Simulation summary

* La₂Zn₂AsSbO₂ (space group No. 99), In replacing Zn, 1 in 8: r2SCAN+rVV10+SOC (remark: doubtful: it includes the strain energy of another functional's geometry) ΔE_sub 1.2 eV